First-principles data

With r2SCAN meta-GGA, we obtain for tetragonal La3MgN [P4/mmm] (in the La3ZnN lattice) a phonon resistivity ρph perpendicular to c at room temperature of 45.74 μΩ-cm, a phonon contribution to the c-axis resistivity at room temperature of 74.30 μΩ-cm, a λep of 0.900 and a 300 K electron mean free path of 2.959 nm.
With r2SCAN meta-GGA, we obtain for face-centered cubic Pt (under uniaxial strain of +3% in the [111] direction) a phonon resistivity ρph perpendicular to c at room temperature of 10.71 μΩ-cm and a 300 K electron mean free path of 4.593 nm. In experiments on unstrained Pt (Fm-3m), the resistivity is 10.6 μΩ cm (wire).
Calculations on tetragonal NbTi2Zn3 [P4/mmm] with r2SCAN meta-GGA yield a phonon resistivity ρph perpendicular to c at room temperature of 21.53 μΩ-cm, a phonon contribution to the c-axis resistivity at room temperature of 42.86 μΩ-cm, a λep of 0.449 and a 300 K electron mean free path of 5.345 nm.
Calculations on hexagonal AlC2Hf5 [P-6m2] with r2SCAN meta-GGA yield a phonon resistivity ρph perpendicular to c at room temperature of 25.63 μΩ-cm, a phonon contribution to the c-axis resistivity at room temperature of 185.4 μΩ-cm and a 300 K electron mean free path of 6.950 nm.
Calculations on tetragonal Cu2Ge4VZr [P4mm] (in the NbVCu2Ge4 lattice) with r2SCAN meta-GGA yield a phonon resistivity ρph perpendicular to c at room temperature of 22.31 μΩ-cm, a phonon contribution to the c-axis resistivity at room temperature of 59.05 μΩ-cm, a λep of 0.227 and a 300 K electron mean free path of 13.92 nm.
With GGA-PBEsol, we obtain for tetragonal AlSiSr [I41md] a phonon resistivity ρph perpendicular to c at room temperature of 65.12 μΩ-cm, a phonon contribution to the c-axis resistivity at room temperature of 72.86 μΩ-cm, a λep of 0.801 and a 300 K electron mean free path of 3.148 nm.
With r2SCAN meta-GGA, we obtain for tetragonal SbYZr [P4/nmm] a phonon resistivity ρph perpendicular to c at room temperature of 32.70 μΩ-cm, a phonon contribution to the c-axis resistivity at room temperature of 130.9 μΩ-cm, a λep of 0.400 and a 300 K electron mean free path of 4.072 nm.
Calculations on hexagonal GeSnSr2Zn2 [P-6m2] (in the Ba2Zn2GeSn lattice) with GGA-PBEsol yield a phonon resistivity ρph perpendicular to c at room temperature of 65.23 μΩ-cm, a phonon contribution to the c-axis resistivity at room temperature of 221.7 μΩ-cm, a λep of 0.308 and a 300 K electron mean free path of 5.907 nm.